Computed values

At the hybrid DFT (HSE06) level, polar orthorhombic (Pca21) Hf0.5Zr0.5O2 with Ba on 6.25% of the cation sites and W on 6.25% of the cation sites (stress-free, one quasi-random Hf14Zr14Ba2W2O64 cell) (remark: not checked against measurements) shows a calculated band gap Eg (counting any defect levels) of 4.11 eV.